Y3Rh3In2Sn (Amm2); r²SCAN; mean Bader atomic volume of yttrium 15.5 Å³; mean Bader atomic volume of rhodium 25.1 Å³; mean Bader atomic volume of indium 22.4 Å³; mean Bader atomic volume of tin 23.2 Å³
Ga₄Au₃PdLa₂ (P4̄m2); r²SCAN; mean Bader atomic volume of lanthanum 22.3 Å³; mean Bader atomic volume of palladium 21.2 Å³; mean Bader atomic volume of gold 25.5 Å³; mean Bader atomic volume of gallium 15.7 Å³
ScYP₂ (R3̄m); r²SCAN; mean Bader atomic volume of yttrium 14.7 Å³; mean Bader atomic volume of scandium 10.8 Å³; mean Bader atomic volume of phosphorus 28.9 Å³
Au₃Ca₂Sb (Fmmm); r²SCAN; mean Bader atomic volume of calcium 14.2 Å³; mean Bader atomic volume of gold 28.5 Å³; mean Bader atomic volume of antimony 31.3 Å³
Zn₉Au₂La₃ (Immm); r²SCAN; mean Bader atomic volume of lanthanum 22.3 Å³; mean Bader atomic volume of gold 24.6 Å³; mean Bader atomic volume of zinc 17.4 Å³
ULiRb₂S₄ (P2/m); r²SCAN+rVV10; mean Bader atomic volume of rubidium 26.9 Å³; mean Bader atomic volume of lithium 4.1 Å³; mean Bader atomic volume of uranium 18.7 Å³; mean Bader atomic volume of sulfur 32.6 Å³
SnScCsI₆ (P312); r²SCAN+rVV10; mean Bader atomic volume of cesium 41.0 Å³; mean Bader atomic volume of scandium 11.5 Å³; mean Bader atomic volume of tin 24.8 Å³; mean Bader atomic volume of iodine 53.0 Å³
Co₂Fr₆O₅ (Cm); r²SCAN+U+rVV10; mean Bader atomic volume of francium 37.4 Å³; mean Bader atomic volume of cobalt 16.4 Å³; mean Bader atomic volume of oxygen 17.6 Å³
IrAg₂Ca₂O₆ (C2/m); r²SCAN; mean Bader atomic volume of silver 25.6 Å³; mean Bader atomic volume of calcium 12.0 Å³; mean Bader atomic volume of iridium 10.7 Å³; mean Bader atomic volume of oxygen 14.9 Å³
VSnF₂ (C2/m); r²SCAN+U+rVV10; mean Bader atomic volume of tin 35.6 Å³; mean Bader atomic volume of vanadium 10.9 Å³; mean Bader atomic volume of fluorine 14.3 Å³
Pt₂NiF₈ (C2/m); r²SCAN+U; mean Bader atomic volume of nickel 8.7 Å³; mean Bader atomic volume of platinum 14.7 Å³; mean Bader atomic volume of fluorine 12.6 Å³
RhNi₂Se₄ (Imma); r²SCAN; mean Bader atomic volume of nickel 12.5 Å³; mean Bader atomic volume of rhodium 15.0 Å³; mean Bader atomic volume of selenium 21.9 Å³